Computed values

clean Ru(0001) surface versus an a-SiO2 surface with 4.1 OH groups per nm², initial uptake of tricarbonyl(trimethylenemethane)ruthenium after the inhibitor benzaldehyde (100 Pa; a full layer wherever it stays), precursor at 10 Pa by transition-state theory on rev-vdW-DF2//r2SCAN+rVV10 (no better than guessing on published processes) (remark: this method missed its lab check on sticking probabilities; first steps on ideal surfaces, not a film's selectivity; one patch of a glass that a learned potential made; the limits are for a further step that takes 1 s or no time; the reference surface relaxed to a lower form; the slab has a lower form; this approach missed its lab check on selectivity; uptake on Ru(0001) may be too high) => lower limit of the common logarithm of the Ru(0001)-to-SiO2 uptake-rate ratio at 250 °C -8.6, lower limit of the common logarithm of the Ru(0001)-to-SiO2 uptake-rate ratio at 350 °C -7.1, upper estimate of log10 of the uptake rate on Ru(0001) relative to SiO2 at 250 °C -6.2, upper estimate of log10 of the uptake rate on Ru(0001) relative to SiO2 at 350 °C -3.1